Au1 Ca1 Ge1 Zn2 (space group I4mm, No. 107) | PET-OMat-S (machine-learned potential) (remark: without LO-TO splitting) | highest phonon wavenumber at q = 0 (without LO–TO splitting) 200 cm-1
Ba4Rh2Au2CN (space group I4/mmm) | GGA-PBEsol (remark: without LO-TO splitting) | highest phonon wavenumber at q = 0 (without LO–TO splitting) 832 cm-1
Ag1 Pd2 Zr1 (space group P6_3/mmc, No. 194) | PET-OMAD-S (machine-learned potential) (remark: without LO-TO splitting) | highest phonon wavenumber at q = 0 (without LO–TO splitting) 219 cm-1
Nb1 Pb2 Ta1 Y2 (space group P-4m2, No. 115) | HSE (remark: without LO-TO splitting) | highest phonon wavenumber at q = 0 (without LO–TO splitting) 206 cm-1
Ta5Nb3 (space group Im-3m) | PET-OMat-S (machine-learned potential) (remark: without LO-TO splitting) | highest phonon wavenumber at q = 0 (without LO–TO splitting) 187 cm-1
PdNi5 (space group C2/m) | EAM (force field) (remark: without LO-TO splitting) | highest phonon wavenumber at q = 0 (without LO–TO splitting) 297 cm-1
C15 CaPd2 | MACE-MPA-0 (machine-learned potential) (remark: without LO-TO splitting) | highest phonon wavenumber at q = 0 (without LO–TO splitting) 220 cm-1
Ge1 Sn3 W2 (space group Cm, No. 8) | PET-OMAD-S (machine-learned potential) (remark: without LO-TO splitting) | highest phonon wavenumber at q = 0 (without LO–TO splitting) 233 cm-1
Co2Fe4Ni3 (space group C2/m) | PET-OMat-S (machine-learned potential) (remark: without LO-TO splitting) | highest phonon wavenumber at q = 0 (without LO–TO splitting) 264 cm-1
Al1 Nb1 Zn2 (space group P4/mmm, No. 123) | GGA-PBEsol (remark: without LO-TO splitting) | highest phonon wavenumber at q = 0 (without LO–TO splitting) 335 cm-1
Co2 Fe1 Pt2 (space group Imm2, No. 44) | EAM (force field) (remark: without LO-TO splitting) | highest phonon wavenumber at q = 0 (without LO–TO splitting) 263 cm-1
Hg2 Mg3 S1 Te4 (space group R3m, No. 160) | r²SCAN (remark: without LO-TO splitting) | highest phonon wavenumber at q = 0 (without LO–TO splitting) 292 cm-1